crystal & symmetry & case & method & remark & E_vac − E_F [eV] \\
\hline
Sr2Ni3 & Immm & (100) surface, 4.2 Å film & MGGAC & - & 2.7 \\
MgAg3 & - & (0001) thin film, about 7 Å thick, with Cu for the outermost Ag & GGA-PBEsol & - & 4.1 \\
(110) tetragonal Sr2AgZn surface & P4/mmm & 5.4 Å film & LDA & - & 1.8 \\
(001) orthorhombic Au5Ag6Cu surface & Immm & 6.0 Å film & rev-vdW-DF2 & - & 4.9 \\
(110) cubic ZrRuSb surface & F-43m & 15.5 Å film & TM & - & 3.9 \\
(110) tetragonal MgTaIr2 surface & P4/mmm & 4.2 Å film & LDA & - & 4.3 \\
(111) cubic Zr3Sn surface & Pm-3m & 12.7 Å film & GGA-PBEsol & - & 4.2 \\
UAs & Pm-3m & (110) surface, 7.3 Å film & GGA-PBEsol & - & 3.5 \\
Ag8Ge & - & (100) thin film, about 9 Å thick, with Zn for the outermost Ag & HSE & doubtful & 3.9 \\
PtAl & - & (110) thin film, about 9 Å thick, with Si for the outermost Al & GGA-PBEsol & - & 5.0 \\
(11-20) hexagonal ScVB4 surface & P6/mmm & 6.0 Å film & HSE & - & 4.5 \\
Zr2S3 & C2/m & (010) surface, 21.4 Å film & BEEF-vdW & - & 4.4 \\
(010) monoclinic Au4Cu2Zn3 surface & C2/m & 7.6 Å film & GGA-PBEsol & - & 4.7 \\
Mg2YNi & - & (001) thin film, about 12 Å thick (on the ordered crystal's own axes) & v2-sregTM & - & 3.3 \\
(100) tetragonal LaIrRhSb2 surface & P4/nmm & 4.6 Å film & r2SCAN+SOC & - & 3.7 \\
(101) tetragonal Ca5Zn4Ga surface & P4/mmm & 10.6 Å film & r²SCAN & - & 3.1 \\
TiTe4 & - & (110) thin film, about 14 Å thick, with S for the outermost Te & r²SCAN & - & 4.8 \\
trigonal SnB2O3F2 & P31m & two-dimensional (2D) nanosheet, 2 layers & rVV10 & doubtful & 10.4 \\
TaSn2S6 & C2/m & sheet, 2 layers & rVV10 & - & 5.7 \\
NbW4Mo2 & Fmm2 & (100) surface, 7.9 Å film & rev-vdW-DF2 & - & 4.2 \\
(0001) hexagonal Mg2PdAl surface & P6_3/mmc & 17.2 Å film & r²SCAN & - & 3.1 \\
K2CuNbS4 & Fddd & (100) surface, 4.1 Å film & GGA-PBEsol & - & 3.6 \\
(0001) rhombohedral RhPt4 surface & R-3m & 11.2 Å film & AM05 & - & 5.7 \\
Ag4Cu3Al & R3m & (11-20) surface, 4.2 Å film & HSE & - & 4.3 \\